Computed values

crystal; space group; case; method; remark; result
ZrAu intermetallic; P4/nmm; silver atom occupying a gold lattice site, 1 in 16; r²SCAN+SOC; doubtful: it includes the strain energy of another functional's geometry; substitution energy 0.9 eV
copper tin telluride Cu₂SnTe₃; Imm2; (100) surface plane, 6.5 Å film; DFT-PBEsol; -; density of states within about 0.2 eV of the Fermi level 0.382 states/eV per atom